{"compound": "MnRhAsO", "space_group": "Pmmn", "system": "spiral order, spins rotating in 90° steps", "method": "HSE", "max. atomic spin moment m_s [μ_B]": 4.294}